Simulation summary

| compound | system | method | remark | quadrupole coupling C_Q of ⁷¹Ga [MHz] |
|---|---|---|---|---|
| low-density a-InGaZnO₄ model with ρ = 4.75 g·cm⁻³ | Ga atom (bonded to 4 O; 2.78 Å from the defect) at interstitial H (charge -1; as a hydroxyl; nearest metals Zn at 2.6 Å, Zn at 2.6 Å, In at 2.7 Å, Ga at 2.8 Å and Ga at 3.1 Å) | LAK on r2SCAN geometries | such values missed their lab check; a learned potential made the glass; metals trap two of the electrons, and in HSE06 such forms are almost never as stable as charge +1 | 13.0 |